Relaxed structures from a DFT study of Te on P's site next to a vacancy of Ga in GaP (F-43m)

They can include metastable forms and reference structures, such as a clean host or a free molecule. Learned potentials proposed many of the starting structures, and made any amorphous part.

A periodic cell (Ga127P127Te, charge -1, net moment 1 μB), relaxed in HSE06:
255
Lattice="-10.9302 10.9302 10.9302 10.9302 -10.9302 10.9302 10.9302 10.9302 -10.9302" pbc="T T T"
Te 12.131 9.346 -9.347
Ga 8.257 10.847 -8.114
P 9.68 9.446 -6.904
P 6.856 6.835 -6.835
P 12.345 6.78 -6.78
P 6.841 12.284 -6.835
Ga 5.485 5.482 -5.482
Ga 10.885 5.471 -5.472
Ga 16.386 5.468 -5.468
Ga 8.235 8.272 -5.518
Ga 5.473 10.931 -5.462
Ga 10.839 10.885 -5.504
Ga 8.191 13.651 -5.462
Ga 5.464 16.393 -5.465
P 6.831 4.102 -4.102
P 12.288 4.106 -4.106
P 17.755 4.1 -4.1
P 4.104 6.831 -4.102
P 9.542 6.85 -4.107
P 6.827 9.561 -4.096
Ga 5.468 2.737 -2.737
Ga 10.929 2.734 -2.734
Ga 16.396 2.728 -2.728
Ga 2.737 5.469 -2.737
Ga 8.199 5.475 -2.742
Ga 13.655 5.467 -2.737
Ga 5.465 8.204 -2.736
Ga 10.928 8.194 -2.746
Ga 2.732 10.931 -2.732
Ga 8.19 10.932 -2.742
Ga 5.463 13.661 -2.733
P 1.368 1.367 -1.367
P 6.832 1.368 -1.368
P 12.298 1.367 -1.367
P 17.761 1.362 -1.362
P 4.098 4.099 -1.368
P 9.562 4.102 -1.37
P 15.026 4.1 -1.37
P 1.367 6.83 -1.367
P 6.829 6.833 -1.367
P 12.293 6.833 -1.368
P 4.095 9.563 -1.363
P 9.562 9.564 -1.373
P 6.83 12.296 -1.364
P 4.097 15.026 -1.369
Ga 2.796 19.06 -0.084
Ga 5.47 -0.001 0.001
Ga 10.933 -0.001 0.001
Ga 16.421 -0.021 0.021
Ga 21.78 0.049 -0.049
Ga 2.729 2.74 0.002
Ga 8.2 2.735 -0.002
Ga 13.669 2.727 0.003
Ga 19.121 2.729 0.013
Ga 5.466 5.469 -0.002
Ga 10.931 5.464 -0.002
Ga 16.391 5.465 0.001
Ga 2.73 8.2 0.001
Ga 8.198 8.2 -0.006
Ga 13.66 8.196 -0.002
Ga -0.002 10.936 0.004
Ga 5.462 10.932 0
Ga 10.928 10.926 -0.006
Ga 2.722 13.667 0.001
Ga 8.202 13.656 -0.001
P 1.345 15.032 1.344
P 6.834 -1.367 1.366
P 12.299 -1.366 1.366
P 17.792 -1.378 1.378
P 4.119 1.389 1.361
P 9.565 1.367 1.365
P 15.037 1.36 1.365
P 20.465 1.365 1.392
P 1.363 4.101 1.368
P 6.839 4.108 1.365
P 12.298 4.097 1.365
P 17.753 4.101 1.369
P -1.368 6.83 1.367
P 4.098 6.832 1.367
P 9.566 6.834 1.364
P 1.365 9.565 1.368
P 6.831 9.564 1.365
P 12.295 9.562 1.365
P -1.368 12.303 1.366
P 4.094 12.297 1.365
P -1.25 17.834 1.485
Ga 5.464 -2.731 2.731
Ga 10.934 -2.733 2.732
Ga 16.42 -2.736 2.736
Ga 8.199 0.002 2.734
Ga 13.671 -0.005 2.734
Ga 0.003 2.723 2.733
Ga 5.478 2.749 2.736
Ga 10.932 2.732 2.734
Ga 16.403 2.719 2.741
Ga -2.732 5.46 2.734
Ga 2.733 5.465 2.734
Ga 8.203 5.471 2.733
Ga 13.663 5.462 2.734
Ga 0 8.197 2.732
Ga 5.466 8.198 2.733
Ga 10.93 8.198 2.733
Ga -2.732 10.936 2.73
Ga 2.73 10.932 2.734
Ga 8.197 10.929 2.732
Ga -0.002 13.676 2.736
Ga 5.462 13.66 2.731
Ga 2.717 16.389 2.697
Ga 2.796 0.084 2.801
P 6.83 -4.099 4.099
P 12.299 -4.099 4.099
P 4.125 -1.355 4.119
P 9.564 -1.369 4.098
P 15.036 -1.368 4.098
P 1.349 1.377 4.136
P 6.836 1.37 4.101
P 12.298 1.361 4.095
P -1.368 4.093 4.1
P 4.097 4.1 4.103
P 9.566 4.1 4.099
P 15.03 4.095 4.097
P -4.099 6.83 4.098
P 1.365 6.831 4.1
P 6.832 6.832 4.1
P 12.295 6.83 4.1
P -1.364 9.566 4.096
P 4.096 9.563 4.098
P 9.562 9.563 4.1
P 1.363 12.298 4.098
P 6.829 12.296 4.1
P -1.388 15.037 4.08
P 4.092 15.033 4.093
Ga 10.933 -5.464 5.464
Ga 2.717 -2.697 5.472
Ga 8.198 -2.734 5.467
Ga 13.671 -2.73 5.463
Ga 5.482 0.006 5.484
Ga 10.932 -0.003 5.464
Ga 2.722 2.74 5.476
Ga 8.2 2.736 5.468
Ga 13.663 2.727 5.462
Ga -0.003 5.46 5.463
Ga 5.464 5.465 5.468
Ga 10.928 5.467 5.47
Ga -2.728 8.197 5.459
Ga 2.733 8.196 5.468
Ga 8.198 8.196 5.471
Ga 0.001 10.932 5.466
Ga 5.461 10.929 5.466
Ga -2.731 13.672 5.455
Ga 2.725 13.667 5.463
Ga 8.196 13.662 5.468
P 12.297 -6.831 6.831
P 4.092 -4.093 6.828
P 9.564 -4.101 6.833
P 6.841 -1.369 6.842
P 12.298 -1.368 6.83
P 1.345 -1.344 6.828
P -1.368 1.375 6.84
P 4.097 1.369 6.835
P 9.565 1.361 6.828
P 15.027 1.365 6.831
P -4.101 4.099 6.831
P 1.363 4.108 6.842
P 6.83 4.099 6.831
P 12.293 4.088 6.822
P -1.365 6.832 6.83
P 4.1 6.833 6.836
P 9.562 6.83 6.837
P 15.027 6.827 6.83
P -4.091 9.565 6.823
P 1.368 9.565 6.833
P 6.823 9.561 6.829
P 12.293 9.562 6.829
P -6.832 12.298 6.831
P -1.368 12.3 6.828
P 4.095 12.3 6.83
P 9.559 12.293 6.836
Ga 10.928 -8.196 8.196
Ga 8.196 -5.468 8.199
Ga 5.462 -2.731 8.2
Ga 10.932 -2.732 8.198
Ga 2.722 -0.001 8.193
Ga 8.202 0.001 8.205
Ga -0.006 2.733 8.2
Ga 5.463 2.733 8.2
Ga 10.924 2.73 8.198
Ga -2.73 5.462 8.195
Ga 2.733 5.468 8.203
Ga 8.191 5.462 8.209
Ga 13.653 5.454 8.19
Ga -5.452 8.194 8.182
Ga 0.002 8.196 8.198
Ga 5.473 8.189 8.211
Ga 10.933 8.198 8.207
Ga -2.73 10.932 8.195
Ga 2.738 10.928 8.203
Ga 8.19 10.917 8.201
P -6.811 9.569 9.542
P 9.559 -6.836 9.568
P 6.829 -4.1 9.565
P 4.094 -1.365 9.563
P 9.567 -1.367 9.568
P 1.364 1.368 9.566
P 6.83 1.364 9.565
P 12.294 1.364 9.562
P -1.366 4.102 9.569
P 4.097 4.099 9.565
P 9.563 4.09 9.556
P -4.094 6.829 9.56
P 1.367 6.835 9.569
P 6.841 6.835 9.577
P 12.28 6.795 9.553
P 9.535 9.538 9.566
P -1.365 9.565 9.563
P 4.107 9.565 9.57
Ga 10.928 -5.466 10.928
Ga 8.197 -2.732 10.931
Ga 5.462 0 10.929
Ga 2.732 2.732 10.93
Ga 8.19 2.742 10.928
Ga -5.448 5.447 10.924
Ga 0.001 5.466 10.933
Ga 5.473 5.462 10.929
Ga -2.731 8.196 10.928
Ga 2.741 8.196 10.935
Ga 10.839 5.504 10.976
Ga 8.257 8.114 11.014
P 4.096 -4.098 12.297
P 6.831 -1.365 12.297
P -1.363 1.362 12.297
P 4.095 1.363 12.297
P -4.089 4.088 12.299
P 1.368 4.1 12.299
P 6.827 4.096 12.3
P -6.806 6.811 12.285
P -1.366 6.832 12.299
P 4.106 6.832 12.298
Ga 8.235 5.518 13.589
Ga 5.466 -2.733 13.662
Ga 2.73 -0.001 13.661
Ga 0.001 2.732 13.662
Ga 5.465 2.736 13.656
Ga -2.732 5.464 13.664
Ga 2.74 5.467 13.66
P 4.098 -1.367 15.028
P 1.367 1.367 15.03
P 6.829 1.367 15.028
P -1.366 4.097 15.031
P 4.104 4.102 15.03
Ga 2.733 -2.734 16.395
Ga -0.002 0.002 16.396
Ga 5.466 0.002 16.392
Ga 2.737 2.737 16.391
Ga 2.729 -0.002 19.121

A periodic cell (Ga127P127Te, charge -2), relaxed in HSE06:
255
Lattice="-10.9302 10.9302 10.9302 10.9302 -10.9302 10.9302 10.9302 10.9302 -10.9302" pbc="T T T"
Te 12.094 9.362 -9.362
Ga 8.242 10.863 -8.112
P 12.194 6.933 -6.933
P 9.664 9.463 -6.932
P 6.861 6.838 -6.837
Ga 5.491 5.485 -5.485
Ga 11 5.526 -5.526
Ga 16.38 5.46 -5.46
Ga 13.595 8.112 -5.511
Ga 8.257 8.268 -5.525
Ga 5.475 10.932 -5.46
Ga 10.844 10.863 -5.51
Ga 8.192 13.649 -5.46
Ga 5.463 16.394 -5.463
P 6.837 4.105 -4.105
P 12.289 4.103 -4.102
P 4.106 6.832 -4.103
P 9.569 6.837 -4.129
P 6.834 9.558 -4.102
P 12.29 9.558 -4.125
P 4.096 12.297 -4.097
P 4.096 17.759 -4.097
Ga 8.217 5.486 -2.759
Ga 10.928 8.196 -2.763
Ga 5.473 2.741 -2.741
Ga 10.94 2.739 -2.739
Ga 16.397 2.727 -2.727
Ga 2.739 5.471 -2.738
Ga 13.663 5.46 -2.744
Ga 5.471 8.208 -2.739
Ga 2.73 10.936 -2.727
Ga 8.191 10.932 -2.743
Ga 5.459 13.665 -2.727
P 6.831 1.368 -1.368
P 12.296 1.364 -1.364
P 17.761 1.363 -1.363
P 4.1 4.099 -1.368
P 9.564 4.103 -1.374
P 15.028 4.098 -1.364
P 1.367 6.832 -1.367
P 6.835 6.832 -1.374
P 12.294 6.832 -1.375
P 4.096 9.565 -1.364
P 9.564 9.562 -1.375
P 1.365 12.302 -1.362
P 6.829 12.297 -1.364
P 4.095 15.029 -1.363
Ga 21.788 0.058 -0.058
Ga 2.789 19.057 -0.058
Ga 5.468 -0.002 0.002
Ga 10.934 -0.001 0.001
Ga 16.417 -0.02 0.02
Ga 2.73 2.737 0.002
Ga 8.202 2.738 -0.007
Ga 13.668 2.727 0.002
Ga 19.12 2.733 0.013
Ga 0 5.464 -0.001
Ga 5.47 5.471 -0.007
Ga 10.933 5.467 -0.01
Ga 16.391 5.466 0.001
Ga 2.731 8.202 0.001
Ga 8.199 8.201 -0.01
Ga 13.657 8.195 -0.01
Ga -0.004 10.94 0.005
Ga 5.459 10.936 0.002
Ga 10.927 10.926 -0.01
Ga 2.712 13.685 0.02
Ga 8.197 13.659 0.001
Ga 5.465 16.388 0.013
P 6.831 -1.368 1.368
P 12.299 -1.367 1.368
P 17.787 -1.372 1.372
P 4.111 1.38 1.365
P 9.563 1.367 1.365
P 15.034 1.362 1.366
P 20.46 1.371 1.384
P 1.364 4.1 1.368
P 6.837 4.106 1.364
P 12.296 4.099 1.364
P 17.751 4.105 1.37
P -1.366 6.83 1.369
P 4.099 6.832 1.365
P 9.565 6.834 1.362
P 1.364 9.567 1.368
P 6.831 9.564 1.364
P 12.295 9.563 1.363
P -1.367 12.306 1.368
P 4.094 12.302 1.367
P 6.836 15.02 1.37
P 1.36 15.055 1.372
P 4.103 17.728 1.384
P -1.267 17.862 1.466
Ga 5.448 -2.731 2.731
Ga 10.931 -2.732 2.732
Ga 16.425 -2.734 2.734
Ga 8.195 0.002 2.732
Ga 13.672 -0.005 2.735
Ga 0.001 2.716 2.731
Ga 5.474 2.742 2.733
Ga 10.931 2.733 2.732
Ga 16.395 2.727 2.742
Ga -2.732 5.459 2.736
Ga 2.733 5.464 2.732
Ga 8.202 5.47 2.731
Ga 13.66 5.466 2.733
Ga 0 8.2 2.732
Ga 5.465 8.2 2.732
Ga 10.93 8.198 2.731
Ga 2.727 10.94 2.736
Ga 8.198 10.928 2.733
Ga -0.003 13.693 2.734
Ga 5.459 13.664 2.742
Ga 2.79 0.058 2.804
Ga 2.664 16.442 2.818
P 6.823 -4.1 4.1
P 12.3 -4.097 4.097
P 4.103 -1.383 4.132
P 9.562 -1.368 4.098
P 15.038 -1.368 4.098
P 1.348 1.371 4.132
P 6.829 1.364 4.102
P 12.297 1.362 4.095
P 17.758 1.367 4.096
P -1.368 4.091 4.1
P 4.096 4.097 4.102
P 9.563 4.099 4.099
P 15.024 4.101 4.099
P -4.099 6.831 4.099
P 1.363 6.83 4.098
P 6.831 6.831 4.099
P 12.294 6.832 4.1
P -1.365 9.568 4.097
P 4.094 9.565 4.095
P 9.564 9.562 4.1
P -4.096 12.305 4.099
P 1.364 12.306 4.098
P 6.833 12.292 4.099
P 4.098 15.026 4.095
P -1.361 15.059 4.093
Ga -2.713 13.69 5.445
Ga 10.931 -5.46 5.46
Ga 8.191 -2.736 5.464
Ga 13.672 -2.729 5.463
Ga 5.465 -0.013 5.473
Ga 10.929 -0.002 5.464
Ga 2.719 2.733 5.473
Ga 8.195 2.731 5.466
Ga 13.661 2.729 5.465
Ga -0.004 5.459 5.464
Ga 5.463 5.463 5.466
Ga 10.926 5.467 5.471
Ga -2.728 8.199 5.46
Ga 2.729 8.197 5.464
Ga 8.198 8.194 5.471
Ga -5.46 10.937 5.46
Ga 0.003 10.94 5.463
Ga 5.461 10.929 5.465
Ga 2.733 13.674 5.471
Ga 8.196 13.661 5.467
P 6.831 -6.833 6.833
P 12.298 -6.825 6.825
P 4.098 -4.095 6.834
P 9.563 -4.099 6.831
P 6.836 -1.37 6.841
P 12.298 -1.366 6.832
P -1.364 1.367 6.835
P 4.094 1.363 6.832
P 9.563 1.362 6.829
P -4.101 4.1 6.833
P 1.362 4.105 6.841
P 6.829 4.097 6.831
P 12.292 4.089 6.825
P -1.367 6.831 6.831
P 4.094 6.832 6.829
P 9.562 6.83 6.839
P -4.093 9.567 6.825
P 1.366 9.566 6.832
P 6.821 9.56 6.825
P 12.294 9.562 6.831
P -6.83 12.299 6.831
P -1.367 12.305 6.828
P 4.098 12.295 6.833
P 9.56 12.294 6.833
Ga 10.929 -8.188 8.188
Ga 8.196 -5.467 8.199
Ga 5.459 -2.742 8.197
Ga 10.93 -2.731 8.197
Ga 2.712 -0.02 8.175
Ga 8.198 -0.001 8.201
Ga -0.01 2.727 8.197
Ga 5.459 2.727 8.196
Ga 10.921 2.733 8.203
Ga -2.735 5.464 8.199
Ga 2.731 5.466 8.201
Ga 8.192 5.46 8.212
Ga 13.65 5.457 8.197
Ga -5.456 8.197 8.188
Ga 0.001 8.198 8.197
Ga 5.465 8.189 8.203
Ga 10.931 8.2 8.214
Ga -2.728 10.937 8.192
Ga 2.738 10.928 8.203
Ga 8.189 10.918 8.197
P 12.297 -9.55 9.551
P 9.56 -6.833 9.566
P 6.833 -4.098 9.568
P 4.094 -1.366 9.559
P 9.567 -1.366 9.568
P 1.365 1.362 9.559
P 6.829 1.364 9.564
P -1.367 4.101 9.568
P 4.096 4.097 9.564
P 9.566 4.096 9.563
P -4.101 6.829 9.566
P 1.366 6.835 9.568
P 6.827 6.835 9.563
P 12.279 6.798 9.559
P 9.53 9.547 9.56
P -6.819 9.565 9.551
P -1.367 9.566 9.563
P 4.103 9.564 9.568
Ga 8.198 -2.733 10.933
Ga 5.459 -0.002 10.924
Ga 2.73 2.727 10.924
Ga 8.191 2.743 10.929
Ga -0.001 5.466 10.933
Ga 5.475 5.46 10.929
Ga -2.735 8.198 10.929
Ga 2.742 8.195 10.935
Ga 10.844 5.51 10.997
Ga 8.242 8.112 10.997
P 4.094 -4.095 12.296
P 6.831 -1.364 12.296
P -1.364 1.362 12.296
P 4.096 1.364 12.296
P 1.368 4.099 12.296
P 6.834 4.102 12.303
P -1.368 6.832 12.299
P 4.107 6.832 12.298
Ga 8.257 5.525 13.593
Ga 5.465 -2.732 13.661
Ga 2.731 -0.001 13.659
Ga 8.199 0.01 13.659
Ga 0 2.733 13.661
Ga 5.47 2.739 13.653
Ga -2.739 5.467 13.666
Ga 2.741 5.467 13.659
P 4.099 -1.365 15.029
P 1.367 1.367 15.029
P -1.367 4.099 15.029
P 4.106 4.103 15.029
Ga 2.733 -2.732 16.397
Ga 0 0.002 16.397
Ga 2.739 2.738 16.39
Ga 2.73 -0.002 19.124

A periodic cell (Ga127P127Te, net moment 2 μB), relaxed in DD-r2SCAN (10.7% exact exchange):
255
Lattice="-10.8878 10.8878 10.8878 10.8878 -10.8878 10.8878 10.8878 10.8878 -10.8878" pbc="T T T"
Ga 10.885 10.889 -10.885
P 9.523 12.248 -9.524
Ga 10.892 8.171 -8.161
Ga 8.165 10.886 -8.163
P 6.782 6.802 -6.775
P 12.252 6.807 -6.801
P 9.521 9.522 -6.801
P 6.803 12.247 -6.804
Ga 10.907 5.449 -5.423
Ga 8.155 8.165 -5.433
Ga 10.884 10.886 -5.443
Ga 8.162 13.61 -5.445
P 6.79 4.095 -4.082
P 12.259 4.083 -4.07
P 9.527 6.806 -4.078
P 6.801 9.528 -4.076
P 4.085 12.247 -4.087
P 9.523 12.248 -4.083
Ga 10.889 2.726 -2.714
Ga 16.332 2.722 -2.719
Ga 8.158 5.443 -2.723
Ga 13.616 5.448 -2.712
Ga 5.438 8.152 -2.73
Ga 10.887 8.168 -2.718
Ga 2.728 10.881 -2.728
Ga 8.163 10.889 -2.719
Ga 5.444 13.609 -2.724
Ga 2.724 16.332 -2.722
P 1.354 1.361 -1.356
P 6.803 1.363 -1.358
P 12.249 1.36 -1.357
P 17.69 1.36 -1.357
P 4.081 4.083 -1.362
P 9.525 4.086 -1.359
P 14.974 4.083 -1.355
P 1.361 6.803 -1.359
P 6.804 6.805 -1.359
P 12.251 6.811 -1.356
P 4.085 9.521 -1.365
P 9.526 9.529 -1.358
P 1.37 12.245 -1.368
P 6.803 12.25 -1.36
P 4.084 14.971 -1.362
P 1.362 17.694 -1.361
Ga 5.443 0.001 0.001
Ga 10.884 0.001 0.003
Ga 16.329 -0.002 0.001
Ga 2.721 2.723 -0.002
Ga 8.166 2.722 0.001
Ga 13.61 2.722 0.003
Ga 19.049 2.722 0.004
Ga -0.001 5.444 0
Ga 5.443 5.44 -0.003
Ga 10.888 5.446 0.002
Ga 2.729 8.157 -0.003
Ga 8.163 8.166 0
Ga 0.026 10.867 -0.009
Ga 5.443 10.884 -0.003
Ga 2.726 13.607 -0.003
Ga 0.01 16.33 0.002
P -1.325 12.228 1.35
P 1.361 -1.36 1.362
P 6.804 -1.361 1.362
P 12.241 -1.359 1.365
P 17.689 -1.361 1.364
P 4.082 1.362 1.361
P 9.526 1.362 1.363
P 14.97 1.359 1.363
P 1.359 4.083 1.362
P 6.805 4.083 1.361
P 12.249 4.085 1.362
P -1.362 6.806 1.361
P 4.086 6.8 1.362
P 9.526 6.807 1.361
P 1.374 9.516 1.362
P 6.804 9.527 1.361
P 4.084 12.248 1.36
P 1.368 14.97 1.361
P -1.354 17.696 1.357
Ga 5.445 -2.722 2.722
Ga 2.722 0.002 2.722
Ga 8.168 -0.003 2.722
Ga 13.612 -0.006 2.723
Ga -0.003 2.722 2.721
Ga 5.444 2.722 2.721
Ga 10.89 2.721 2.722
Ga 16.332 2.721 2.722
Ga 2.719 5.444 2.72
Ga 8.165 5.444 2.722
Ga 13.609 5.447 2.723
Ga 0 8.167 2.718
Ga 5.443 8.165 2.721
Ga 10.884 8.169 2.726
Ga 2.725 10.888 2.722
Ga 8.164 10.888 2.722
Ga 0.009 13.611 2.721
Ga 5.445 13.61 2.722
Ga 2.726 16.334 2.725
Ga -2.662 16.396 2.803
P 4.082 -1.36 4.082
P 9.53 -1.367 4.08
P 14.969 -1.37 4.084
P 1.357 1.359 4.082
P 6.805 1.36 4.081
P 12.252 1.359 4.08
P -1.367 4.083 4.08
P 4.08 4.083 4.082
P 9.528 4.083 4.081
P 14.974 4.085 4.08
P 1.358 6.807 4.083
P 6.804 6.805 4.082
P 12.248 6.807 4.083
P -1.363 9.533 4.082
P 4.084 9.528 4.083
P 9.524 9.53 4.086
P -4.037 12.204 4.142
P 1.364 12.249 4.085
P 6.804 12.25 4.084
P -1.334 14.971 4.107
P 4.084 14.97 4.086
Ga 5.446 -5.444 5.446
Ga 10.892 -5.444 5.448
Ga 2.724 -2.718 5.447
Ga 8.168 -2.73 5.437
Ga 13.608 -2.739 5.445
Ga 5.443 0 5.441
Ga 10.894 -0.007 5.438
Ga 16.33 -0.006 5.442
Ga 2.717 2.722 5.441
Ga 8.169 2.72 5.439
Ga 13.617 2.72 5.436
Ga -5.445 5.447 5.444
Ga -0.011 5.448 5.437
Ga 5.44 5.446 5.44
Ga 10.888 5.444 5.442
Ga -2.729 8.174 5.443
Ga 2.719 8.17 5.441
Ga 8.164 8.167 5.443
Ga 13.604 8.168 5.449
Ga -0.002 10.893 5.445
Ga 5.444 10.89 5.444
Ga 2.725 13.61 5.449
Ga -2.728 13.634 5.461
P 6.804 -6.805 6.807
P 12.234 -6.806 6.819
P 4.083 -4.081 6.808
P 9.524 -4.085 6.804
P 14.973 -4.099 6.796
P 1.36 -1.359 6.808
P 6.803 -1.372 6.791
P 12.252 -1.366 6.802
P 4.08 1.361 6.802
P 9.533 1.358 6.795
P -4.084 4.085 6.804
P 1.347 4.083 6.794
P 6.804 4.083 6.798
P 12.261 4.085 6.792
P -6.806 6.807 6.806
P -1.366 6.811 6.803
P 4.079 6.807 6.801
P 9.527 6.806 6.803
P -4.088 9.534 6.806
P 1.358 9.529 6.805
P 6.804 9.528 6.804
P 4.083 12.247 6.809
P 9.521 12.249 6.811
P -1.36 12.251 6.81
Ga 8.175 -0.021 8.139
Ga 10.91 2.716 8.143
Ga 2.701 5.449 8.147
Ga 10.881 -8.163 8.172
Ga 8.166 -5.444 8.167
Ga 13.605 -5.444 8.161
Ga 5.447 -2.721 8.166
Ga 10.891 -2.728 8.162
Ga 2.72 0.005 8.168
Ga -0.008 2.726 8.164
Ga 5.444 2.723 8.156
Ga -2.724 5.446 8.166
Ga 8.164 5.442 8.155
Ga -5.448 8.169 8.169
Ga -0.004 8.168 8.167
Ga 5.439 8.171 8.161
Ga 10.886 8.167 8.167
Ga -8.169 10.894 8.169
Ga -2.726 10.892 8.169
Ga 2.721 10.886 8.169
Ga 8.163 10.889 8.169
Ga -5.446 13.607 8.163
P 9.519 -6.805 9.534
P 6.804 -4.082 9.528
P 4.083 -1.355 9.528
P 9.532 -1.365 9.522
P 6.816 1.34 9.491
P 1.356 1.364 9.526
P -1.363 4.086 9.528
P 4.059 4.083 9.499
P 9.559 4.092 9.494
P -4.084 6.807 9.527
P 1.355 6.806 9.527
P 6.809 6.808 9.52
P -6.808 9.53 9.529
P -1.364 9.529 9.527
P 4.078 9.522 9.532
P 9.524 9.525 9.53
Ga 8.263 2.652 10.79
Ga 5.362 5.508 10.828
Ga 5.444 -5.441 10.892
Ga 2.722 -2.713 10.894
Ga 8.17 -2.723 10.883
Ga -0.004 0.004 10.892
Ga 5.464 0.007 10.887
Ga -2.723 2.722 10.888
Ga 2.704 2.746 10.893
Ga -5.444 5.444 10.888
Ga 0.001 5.443 10.896
Ga -8.165 8.167 10.889
Ga -2.723 8.166 10.89
Ga 2.711 8.165 10.898
Ga 8.16 8.171 10.893
P 6.808 -1.363 12.245
P 4.023 1.316 12.203
P -4.084 4.083 12.248
P -6.805 6.805 12.249
P -1.363 6.805 12.25
P 6.802 -6.803 12.251
P 4.083 -4.078 12.251
P 1.359 -1.354 12.253
P -1.365 1.363 12.25
P 1.36 4.095 12.264
P 4.053 6.802 12.272
Te 6.628 3.839 12.425
Ga 8.162 -5.441 13.609
Ga 5.44 -2.714 13.613
Ga 2.707 0.014 13.643
Ga 8.166 0.007 13.589
Ga 0.003 2.719 13.612
Ga -2.72 5.44 13.61
Ga 0.008 8.152 13.615
Ga 5.445 8.157 13.609
Ga 2.773 5.368 13.683
P 4.158 3.933 14.896
P 6.802 -4.078 14.971
P 4.077 -1.359 14.977
P 1.355 1.376 14.994
P -1.36 4.083 14.973
P -4.084 6.8 14.967
P 1.37 6.789 14.968
Ga -0.003 0.006 16.335
Ga 5.41 0.014 16.346
Ga -2.721 2.723 16.333
Ga 2.74 2.784 16.314
Ga 5.371 5.368 16.28
P 1.357 -1.358 17.697
P 4.059 1.376 17.698
